First-principles data

The (101) surface of RbCo$_2$Se$_2$ in I4/mmm (film thickness 3.7 Å) was studied in r2SCAN, where its total magnetic moment per atom equals 0.86 μ_B/atom. Within r2SCAN, a (101) thin film of Ti$_3$Ir$_2$Pt (thickness ≈ 11 Å, indexed as {301} in the underlying tetragonal cell, Co substituted for the outermost Ir) (remark: doubtful) is found to have a total magnetic moment per atom of 0.05 μ_B/atom. CoPt$_2$Ni$_4$ in P$\bar{1}$ was studied in r2SCAN, where its total magnetic moment per atom equals 0.81 μ_B/atom. The (001) surface of Pt$_5$Ni$_7$ in C2/m (film thickness 5.5 Å) was studied in r2SCAN, where its total magnetic moment per atom equals 0.71 μ_B/atom. Within HSE06, the (001) surface of Pd$_2$Ni in I4/mmm (film thickness 10.9 Å) (remark: doubtful: the cells may be in different spin or electronic states, so their differences needn't come from the stated change) is found to have a total magnetic moment per atom of 0.61 μ_B/atom. LaNi$_9$In$_2$ in P4/mbm was studied in PBEsol, where its total magnetic moment per atom equals 0.10 μ_B/atom. FePt3Cu4 in P-1 was studied in HSE06, where its total magnetic moment per atom equals 0.43 μ_B/atom. Within PBEsol, the (101) surface of Ni$_5$Cu in P4/mmm (film thickness 7.2 Å) is found to have a total magnetic moment per atom of 0.52 μ_B/atom. NiBiO4 in I41md was studied in vdW-DF-C09, where its total magnetic moment per atom equals 0.14 μ_B/atom. Within r2SCAN, the (110) surface of Rb$_2$IrO$_2$F$_4$ in C2/m (film thickness 15.5 Å) is found to have a total magnetic moment per atom of 0.11 μ_B/atom. The (001) surface of Ca$_2$RhF$_8$ in C2/m (film thickness 8.5 Å) was studied in vdW-DF2, where its total magnetic moment per atom equals 0.09 μ_B/atom. Within PBEsol, CeTiGe in I4/mmm is found to have a total magnetic moment per atom of 0.34 μ_B/atom. In2Ga2ZnCuO8 in Pm was studied in SCAN, where its total magnetic moment per atom equals 0.07 μ_B/atom. Within rVV10, DySBr in Pmmn is found to have a total magnetic moment per atom of 1.67 μ_B/atom. Within r2SCAN+rVV10, YFe6Si6 in P6/mmm is found to have a total magnetic moment per atom of 0.93 μ_B/atom. Ir$_4$Pt$_4$CuNi$_5$ in P$\bar{1}$ was studied in PBEsol, where its total magnetic moment per atom equals 0.03 μ_B/atom. A two-dimensional crystal of 2H-vanadium(IV) selenide (2 monolayers) was studied in LDA (VWN), where its total magnetic moment per atom equals 0.30 μ_B/atom. Within BEEF-vdW, a (100) thin film of Co$_3$PtNi$_2$ (ca. 11 Å thick, in the ordered crystal's own setting, outermost Ni sites occupied by Cu) is found to have a total magnetic moment per atom of 1.07 μ_B/atom. Within r2SCAN+rVV10, Sc2Mn2CSi2 in I4/mmm is found to have a total magnetic moment per atom of 1.06 μ_B/atom. Within rMS-RPBEl, CoPd$_2$ in Immm is found to have a total magnetic moment per atom of 0.91 μ_B/atom. Within vdW-DF2, the (11$\bar{2}$0) surface of MgY$_2$CoO$_6$ in R$\bar{3}$ (film thickness 10.8 Å) is found to have a total magnetic moment per atom of 0.20 μ_B/atom. Within HSE06, Mn$_4$Co$_8$Al$_2$SnSi in C2/m is found to have a total magnetic moment per atom of 1.66 μ_B/atom. The (100) surface of EuAu$_2$Ge$_2$ in I4/mmm (film thickness 4.4 Å) was studied in HSE06, where its total magnetic moment per atom equals 1.49 μ_B/atom. Within HSE06, L10 NiMn is found to have a total magnetic moment per atom of 2.50 μ_B/atom.